According to r²SCAN, VNbSe4 (Cmmm) has a DOS within ~0.2 eV of E_F of 0.522 states/eV per atom, a spin polarization P close to the Fermi level of 55.24 % and a maximum atom-resolved spin moment of 1.527 Bohr magnetons. According to GFN1-xTB (tight binding), WSSe (No. 187) has a cell volume per atom of 18 Å3/atom.